Calculated properties

r2SCAN run on O vacancy in the vicinity of the a-In3GaZn2O8/a-HfO2 interface, site with 2 Ga and 2 In neighbors in amorphous In3GaZn2O8, 2.9 Å away from interface 1 (remark: one site in one model; shallow levels aren't counted; includes a wider rearrangement of the stack; a lower structure may be missing) finished: thermodynamically stable charge state for all Fermi levels in the gap of amorphous In3GaZn2O8 = 2 e
HISS run on O vacancy in the vicinity of the a-In3GaZn2O8/a-Al2O3 interface, site in the amorphous Al2O3 film, 1.2 Å off interface 1, CN = 3 (Al) (remark: one site in one model; shallow levels aren't counted; a lower structure may be missing) finished: thermodynamically stable charge state for all Fermi levels in the gap of amorphous In3GaZn2O8 = 2 e